Calculations on TeSO4 (space group Ima2) with r2SCAN yield a largest electrons' part of the Pockels coefficient of 1.46 pm/V.
With r2SCAN, we obtain for AgGaO2 (silver gallium oxide) (space group R3m) a largest electrons' part of the Pockels coefficient of 3.58 pm/V.
With r2SCAN, we obtain for Ge6N11Y3 (space group P4bm) a largest electrons' part of the Pockels coefficient of 0.85 pm/V.
With r2SCAN, we obtain for stillwellite-type BO5PPb a largest electrons' part of the Pockels coefficient of 0.03 pm/V.
With r2SCAN and r2SCAN+rVV10, we obtain for AgAlSTe (space group I212121) a largest electrons' part of the Pockels coefficient of 1.26 pm/V.
Calculations on SrSnTa2O7 (strontium tin tantalum oxide) (space group I-4m2) with r2SCAN yield a largest electrons' part of the Pockels coefficient of 0.50 pm/V.
Calculations on Ba2InSbSe5 (space group Cmc21) with r2SCAN and r2SCAN+rVV10 yield a largest electrons' part of the Pockels coefficient of 0.90 pm/V.
Calculations on cubic CsMgPO4·6H2O with r2SCAN yield a largest electrons' part of the Pockels coefficient of 0.90 pm/V and a refractive index of 1.50.